{"compound": "amorphous InGaZnO4 of low density (5.53 g/cm³)", "system": "O atom (bonded to 1 In and 2 Ga at 1.84 to 2.18 Å), defect-free, quenched sample 2", "method": "LAK on r2SCAN geometries", "remark": "such values missed their lab check; a learned potential made the glass", "¹⁷O C_Q [MHz]": 4.49}